Computed values

r²SCAN gives Am2O2S (space group P-3m1) a magnetisation of 1.57 T and a spin polarisation at Fermi level of 100 %.

r²SCAN+rVV10 gives C20H34N4O8Pd (space group P-1) an electron mass (along [111]) of 35 m_e.

r²SCAN predicts that BaNiRhZn (space group R3m) has a resistivity times mean free path along worst axis of 55.3 ×10⁻¹⁶ Ω m² and a spin polarisation of current of 35 %.

r²SCAN shifted to the HSE06 gap predicts that Ba5Er8Zn4O21 (space group I4/m) has a refractive index at 589 nm (across c) of 2.01 and a refractive index at 589 nm (along c) of 2.00.

r²SCAN+rVV10 predicts that SnSbTe4 (space group C2/m) has a nearest neighbours (Sn–Te) of 3.00 Å and a nearest neighbours (Sb–Te) of 3.03 Å.

HSE predicts that Cu10Zn2Sb4S13 (space group I-42m) has a computed least direct gap of 1.69 eV, a computed band gap with spin-orbit coupling of 1.50 eV and a computed least direct gap with spin-orbit coupling of 1.66 eV.

r²SCAN+U predicts that FeOF (space group P4_2/m) has an electron mass (in the ab plane) of 28 m_e and an electron mass (along c) of 13 m_e.

r²SCAN gives Ti8Al4C3O (space group P-3m1) an elastic constant (C11) of 314 GPa, an elastic constant (C12) of 65.2 GPa, an elastic constant (C13) of 77.4 GPa, an elastic constant (C33) of 289 GPa, an elastic constant (C44) of 119 GPa and an elastic constant (C14) of -5.4 GPa.

HSE gives C28H22Cl4O4 (space group P-1) a computed band gap of 1.24 eV.

r²SCAN predicts that Pd8BiTe2 (space group C2/m) has a nearest neighbours (Pd–Te) of 2.60 Å and a nearest neighbours (Pd–Bi) of 2.81 Å.

r²SCAN predicts that Ta2Nb3 (space group C2/m) has a nearest neighbours (Nb–Nb) of 2.82 Å and a nearest neighbours (Ta–Nb) of 2.84 Å.

r²SCAN+rVV10 predicts that C8H6CuN8 (space group C2/c) has an effective density of valence states at 300 K of 3.9e+20 per cm³, a distance to the next valence band of its spin of 0.00 eV and a distance to the valence top of the other spin of 0.04 eV.